Computed values

[DFT-r2SCAN] tetragonal ordered BaS0.25Se0.75 (No. 123) (remark: doubtful): me* = 0.43 m_e
[DFT-PBEsol] hexagonal Mg2NiSi (No. 194): E_f = -0.31 eV/atom
[DFT-r2SCAN] hexagonal BaCuGa (No. 187), on the lattice of BaPdGa: theoretical band gap Eg = 0.00 eV
[DFT-HSE06] AgPSe (Pnma): N(E) within ~0.4 eV of EF = 0.061 states/eV per atom
[HISS] Pd2In3 (P-3m1), -2% uniaxial strain along [11-20]: lowest optical phonon frequency at Γ (imaginary shown as negative) = 90.61 1/cm
[RPA@r2SCAN] infinite-layer SrCuO2 (P4/mmm): E_f = -1.91 eV/atom
[PET-MAD-S 1.6 (machine-learned potential)] monoclinic Ag2ScPd2 (No. 12): E_f = -0.50 eV/atom
[DFT-r2SCAN] orthorhombic ordered Mg0.4Cd0.4Hg0.2Te (No. 44), +0.8% biaxial strain in the (100) plane: distance from mercury to the furthest atom in its first coordination sphere = 2.863 Å, strain component in the direction normal to (100) = -0.712 %